First-principles data

HSE06 hybrid DFT run on 4H-SiC (space group P63mc), interstitial Zn, in the lowest form on its migration path (remark: not checked against measurements) finished: lowest diagonal component of the elastic dipole tensor in its principal axes, for charge state +2 and a Fermi level at the valence band edge (positive if it swells the crystal) = 12.1 eV, middle of the three eigenvalues of the elastic dipole P, charge state q = +2, Fermi level pinned at the VBM, P > 0 for expansion = 20.7 eV, maximum eigenvalue of the elastic dipole tensor P_ij for q = +2 and E_F = E_VBM (positive = expansive) = 20.7 eV